DFT results

| crystal | system | method | remark | result |
|---|---|---|---|---|
| clean Ru(0001) | reaction C7H18NSi* + H2O → SiMe3(NEt2) + OH* at a full inhibitor layer of (diethylamino)trimethylsilane (bound by SiMe3(NEt2) → SiC7H18N* + ½ H2; 1.9 per nm²), 1.57 nm² supercell, gas pressure 10 Pa | transition-state theory on optB88-vdW//r²SCAN+rVV10 | r2SCAN+rVV10 missed its lab check on layers' densities and losses; other bonds change too | k$_B$ T² d ln k$_{des}$/dT for the gaseous product at 250 °C 1.20 eV; log10[k$_{des}$(product) (s⁻¹)] at 250 °C 6.0 |
| amorphous HfO$_2$ surface bearing 6.7 OH groups per nm² | reaction [C6H6N]* + Hf(OiPr)4 → OiPr* + [C6H6N]Hf(OiPr)3 (Hf(OiPr)4 = tetraisopropoxohafnium) at a full inhibitor layer of aniline (bound by aniline + OH* → C6H6N* + H2O; 4.2 per nm²), 1.19 nm² supercell, gas pressure 10 Pa | transition-state theory on r²SCAN+rVV10 | not checked against measurements; one patch of a glass that a learned potential made; the separated products may be too high; with estimated vibrations | k$_B$ T² d ln k$_{des}$/dT for the gaseous product at 250 °C 1.02 eV; log10 of the prefactor of desorption of the gaseous product in s⁻¹ at 250 °C 20.3; log10[k$_{des}$(product) (s⁻¹)] at 250 °C 10.5 |
| w-CoO(0001) with a bridging OH density of 5.7 × 10¹⁴ cm⁻² (Co native oxide model) | reaction [C4H9O3P]H* + Hf(NMe2)4 → [C4H9O3P]Hf(NMe2)3* + HNMe2 (Hf(NMe2)4 = tetrakis(dimethylamido)hafnium) at a full inhibitor layer of butylphosphonic acid (bound by BuPO3H2 → PC4H10O3* + H*; 2.8 per nm²), 1.40 nm² supercell, gas pressure 10 Pa | transition-state theory on HSE06-D3(BJ)//r²SCAN+rVV10 | not checked against measurements; a chelated product may be lower; a surface atom is drawn up, over an unknown barrier; an upper limit; with estimated vibrations | k$_B$ T² d ln k$_{des}$/dT for the gaseous product at 250 °C 0.57 eV; log10[k$_{des}$(product) (s⁻¹)] at 250 °C 11.3 |
| amorphous SiO$_2$ surface bearing 4.1 OH groups per nm² | reaction O-H* + Mo(MeCp)(CO)2(NO) → O-Mo(CO)2(NO)* + MeCpH (Mo(MeCp)(CO)2(NO) = dicarbonyl(methylcyclopentadienyl)(nitrosyl)molybdenum) at a full inhibitor layer of bis(dimethylamino)dimethylsilane (bound by SiMe2(NMe2)2 + H* → SiC4H12N* + C2H7N; 2.1 per nm²), less one molecule per cell,, 1.45 nm² supercell, gas pressure 10 Pa | transition-state theory on optB88-vdW//r²SCAN+rVV10 | not checked against measurements; one patch of a glass that a learned potential made; the reference layer relaxed to a lower form; the slab has a lower form; with estimated vibrations | k$_B$ T² d ln k$_{des}$/dT for the gaseous product at 250 °C 1.19 eV; log10[k$_{des}$(product) (s⁻¹)] at 250 °C 6.2 |
| disordered RuO$_2$ layer on Ru(0001), with 3.8 OH per nm² (a model of ruthenium's native oxide) | reaction O-H* + HfCp2Cl2 → O-Hf(C5H5)2Cl* + HCl (HfCp2Cl2 = dichlorobis(cyclopentadienyl)hafnium), 1.57 nm² supercell, gas pressure 10 Pa | transition-state theory on optB88-vdW//r²SCAN+rVV10 | not checked against measurements; its electronic state is in doubt; one patch of a glass that a learned potential made | k$_B$ T² d ln k$_{des}$/dT for the gaseous product at 250 °C 0.52 eV; log10[k$_{des}$(product) (s⁻¹)] at 250 °C 10.2 |
| Si(100)-(2×1), with one H on each dimer atom | reaction Si-H* + Hf(OiPr)4 → Si-OiPr* + HfH(OiPr)3 (Hf(OiPr)4 = tetraisopropoxohafnium), 2.36 nm² cell, gas at 10 Pa | transition-state theory on r²SCAN+rVV10 | not checked against measurements | k$_B$ T² d ln k$_{des}$/dT for the gaseous product at 250 °C 1.04 eV; log10 of the prefactor of desorption of the gaseous product in s⁻¹ at 250 °C 19.7; log10[k$_{des}$(product) (s⁻¹)] at 250 °C 9.7 |
| TiN(100) (clean surface) | reaction C4H10O3P* + H2 → BuPO3H2 + H* at a full inhibitor layer of butylphosphonic acid (bound by BuPO3H2 → PC4H10O3* + ½ H2; 5.6 per nm²), 1.78 nm² supercell, gas pressure 10 Pa | transition-state theory on optB88-vdW//r²SCAN+rVV10 | r2SCAN+rVV10 missed its lab check on layers' densities and losses | k$_B$ T² d ln k$_{des}$/dT for the gaseous product at 250 °C 1.65 eV; log10[k$_{des}$(product) (s⁻¹)] at 250 °C 6.7 |
| clean Cu(111) | reaction [C6H6N]* + HfCp2Me2 → Me* + [C6H6N]Hf(C5H5)2Me (HfCp2Me2 = bis(cyclopentadienyl)dimethylhafnium) at a full inhibitor layer of aniline (bound by aniline → C6H6N* + ½ H2; 5.4 per nm²), 1.48 nm² supercell, gas pressure 10 Pa | transition-state theory on r²SCAN+rVV10 | not checked against measurements; a surface atom is drawn up, over an unknown barrier; with estimated vibrations | k$_B$ T² d ln k$_{des}$/dT for the gaseous product at 250 °C 1.34 eV; log10 of the prefactor of desorption of the gaseous product in s⁻¹ at 250 °C 18.9; log10[k$_{des}$(product) (s⁻¹)] at 250 °C 6.0 |
| amorphous MoO$_3$ slab with a surface OH density of 4.1 per nm², modeling the native oxide on molybdenum | reaction [C2H5O]* + MoO2Cl2 → Cl* + [C2H5O]MoO2Cl at a full inhibitor layer of ethanol (bound by EtOH + OH* → C2H5O* + H2O; 3.4 per nm²), less one molecule per cell,, 1.46 nm² supercell, gas pressure 10 Pa | transition-state theory on optB88-vdW//r²SCAN+rVV10 | not checked against measurements; in the adsorbed product the ligand only bridges to the surface; one patch of a glass that a learned potential made; with estimated vibrations | k$_B$ T² d ln k$_{des}$/dT for the gaseous product at 400 °C 0.95 eV; log10[k$_{des}$(product) (s⁻¹)] at 400 °C 12.2 |
| amorphous Si$_3$N$_4$ slab terminated by F (4.3 per nm²) and NH (4.3 per nm²) | reaction N-H* + Hf(NEtMe)4 → N-Hf(NEtMe)3* + HNEtMe (Hf(NEtMe)4 = tetrakis(ethylmethylamido)hafnium), 1.16 nm² supercell, gas pressure 10 Pa | transition-state theory on HSE06-D3(BJ)//r²SCAN+rVV10 | not checked against measurements; its edge-sharing tetrahedra may be unusually reactive; one patch of a glass that a learned potential made; the slab has a lower form; with estimated vibrations | k$_B$ T² d ln k$_{des}$/dT for the gaseous product at 250 °C 0.39 eV; log10[k$_{des}$(product) (s⁻¹)] at 250 °C 9.7 |
| clean Mo(110) | reaction [C6H5N]H* + InCp → [C6H5N]In* + CpH (InCp = (cyclopentadienyl)indium) at a full inhibitor layer of aniline (bound by aniline → C6H6N* + ½ H2; 2.6 per nm²), 1.54 nm² supercell, gas pressure 10 Pa | transition-state theory on optB88-vdW//r²SCAN+rVV10 | not checked against measurements; with estimated vibrations | k$_B$ T² d ln k$_{des}$/dT for the gaseous product at 250 °C 0.67 eV; log10[k$_{des}$(product) (s⁻¹)] at 250 °C 10.7 |
| W(110), with half a layer of O in threefold hollows (2×1) | reaction [C4H9S]* + MoCl5 → Cl* + [C4H9S]MoCl4 at a full inhibitor layer of butanethiol (bound by BuSH → C4H9S* + ½ H2; 5.3 per nm²), 1.70 nm² cell, gas at 10 Pa | transition-state theory on optB88-vdW//r²SCAN+rVV10 | not checked against measurements; each molecule is taken to wait as the bound ion; with estimated vibrations | k$_B$ T² d ln k$_{des}$/dT for the gaseous product at 400 °C 1.46 eV; log10[k$_{des}$(product) (s⁻¹)] at 400 °C 8.6 |
| amorphous WO$_3$, OH coverage 4.1 nm⁻² (native WOx model) | reaction O-H* + MoCl5 → O-MoCl4* + HCl at a full inhibitor layer of acetic acid (bound by AcOH + OH* → C2H3O2* + H2O; 3.4 per nm²), 1.46 nm² supercell, gas pressure 10 Pa | transition-state theory on rev-vdW-DF2//r²SCAN+rVV10 | not checked against measurements; a product has no bond to the surface, and might desorb; a surface atom is drawn up, over an unknown barrier; may be too low, as electrons probably enter the slab's coarsely sampled conduction band; one patch of a glass that a learned potential made; with estimated vibrations | k$_B$ T² d ln k$_{des}$/dT for the gaseous product at 400 °C 0.25 eV; log10[k$_{des}$(product) (s⁻¹)] at 400 °C 12.8 |
| amorphous Al$_2$O$_3$ surface bearing 7.2 OH groups per nm² | reaction [C2H5S2]* + MoCl5 → Cl* + [C2H5S2]MoCl4 at a full inhibitor layer of 1,2-ethanedithiol (bound by ethanedithiol + OH* → C2H5S2* + H2O; 2.7 per nm²), 1.11 nm² supercell, gas pressure 10 Pa | transition-state theory on rev-vdW-DF2//r²SCAN+rVV10 | not checked against measurements; one patch of a glass that a learned potential made; the separated products may be too high; the slab has a lower form; with estimated vibrations | k$_B$ T² d ln k$_{des}$/dT for the gaseous product at 400 °C 0.92 eV; log10[k$_{des}$(product) (s⁻¹)] at 400 °C 13.0 |
| a-TiO$_2$ (4.1 OH/nm²) bearing O-MoOCl$_3$* from O-H* + MoOCl$_4$ → O-MoOCl$_3$* + HCl | reaction MoOCl3* + H2 → MoHOCl2* + HCl, 1.46 nm² supercell, gas pressure 10 Pa | transition-state theory on rev-vdW-DF2//r²SCAN+rVV10 | not checked against measurements; one patch of a glass that a learned potential made; with estimated vibrations | k$_B$ T² d ln k$_{des}$/dT for the gaseous product at 250 °C 0.23 eV; log10[k$_{des}$(product) (s⁻¹)] at 250 °C 11.9 |